Calculated properties

Calculations on an ultrathin sheet of ordered Bi2Te2.5S0.5 with DFT-PBE yield a mixing enthalpy ΔH_mix with respect to Bi2Te3 and Bi2S3 in the same 2D structure of 16.80 meV per atom.